Simulation summary

Compound; Symmetry; System; Functional; Remark; Workfunction [eV]
(112̄0) SrGeTeS₆ surface; P312; 9.5 Å film; HSEsol; doubtful: the cells may differ in a second way, such as a distortion that only some of them made, so their differences needn't come from the stated change; 5.86
Ni₄GeSi; -; (010) slab, about 10 Å thick (on the ordered crystal's own axes), with Ti for the outermost Ge; DFT (r2SCAN); -; 3.35
(010) BaSbCl surface; Cc; 5.3 Å film; DFT (PBE); doubtful: the cells may differ in a second way, such as a distortion that only some of them made, so their differences needn't come from the stated change; 3.51
Sb2Te3; -; Br substituting for Te (6-fold site) in a sheet, 4.76% Br; DFT (PBE); -; 4.03